Calculated properties

Q: What does LDA (VWN) give for CdGaAsS (space group R3m)?
A: The calculated E_g is 0.30 eV.